HSE06+D3(BJ) gives Sb2SnSe5 [P1, triclinic] a calculated band gap of 2.1 eV.

HSE06 gives Sn2SrS3 [C2/m, monoclinic] a calculated band gap of 1.1 eV.

PBEsol predicts that CuAg2SiTe4 [I-42m, tetragonal] (+3% strain along the [001] axis, no transverse cell relaxation) has a calculated band gap of 0.0 eV.

r²SCAN+D3(BJ)-ATM predicts that NbLaBa2O6 [I4/m, tetragonal] has a calculated band gap of 3.6 eV.

WC+SOC gives In4TaHf [P4/mmm, tetragonal] a calculated band gap of 0.0 eV.

rev-vdW-DF2 predicts that NbTlOBr4 [C2, monoclinic] (at a pressure of 3 GPa) has a calculated band gap of 0.8 eV.

WC predicts that AuMgRbTe2 [Cmme, orthorhombic] has a calculated band gap of 1.9 eV.

SCAN gives ordered Mg0.5Zn0.5Te [I-42d, tetragonal] a calculated band gap of 2.2 eV.

r2SCAN gives Al2GaAs3 [P3m1, trigonal] (-2% (10-10) biaxial strain) a calculated band gap of 1.6 eV.

revPBE0 gives ordered Mg0.5Zn0.5S [Pna21, orthorhombic] a calculated band gap of 4.7 eV.

r²SCAN+rVV10 predicts that GaAl6Sb7 [I-4m2] has a calculated band gap of 1.2 eV.

EV93 predicts that CaKBN2 [I-4m2, tetragonal] has a calculated band gap of 1.8 eV.

r2SCAN predicts that InZn2LaMg [I-4m2, tetragonal] has a calculated band gap of 0.0 eV.

r²SCANh gives ordered Sb2Te1.25S1.75 [Pm, monoclinic] a calculated band gap of 1.0 eV.

HSE06 predicts that NaGeSb [P63mc] has a calculated band gap of 0.5 eV.

r²SCAN+rVV10 predicts that SnBi4Se7 [P-3m1] has a calculated band gap of 0.6 eV.

HISS gives ordered TiSi0.25Ge0.75 [Cm, monoclinic] (at the lattice parameters of Sn4SiGe3) a calculated band gap of 0.0 eV.

GLLB-SC predicts that trizirconium tetranitride [C2/m, monoclinic] has a calculated band gap of 2.1 eV. In experiments on Zr3N4 (phase not stated), the band gap is 2.2 eV (approximate value).

PBEsol gives ordered Si0.5Ge0.25Sn0.25 [Fmm2, orthorhombic] (+1% uniaxial strain parallel to [001]) a calculated band gap of 0.0 eV.

PBEsol predicts that Al9LaCa2 [R-3m, rhombohedral] has a calculated band gap of 0.0 eV.

r²SCAN+SOC predicts that CuAuTiMg [F-43m, cubic] (at the lattice parameters of MgTiAuAg) has a calculated band gap of 0.0 eV.

r2SCAN gives ordered Sc0.75Al0.25N [Pm-3m, cubic] (+1.5% (001) biaxial strain) a calculated band gap of 0.8 eV.

HSE06 gives SnLi2MgTe4 [I-4, tetragonal] (at a pressure of 1 GPa) a calculated band gap of 2.0 eV.

HSE06 gives ZnNiRuY2 [Imm2, orthorhombic] a calculated band gap of 0.0 eV.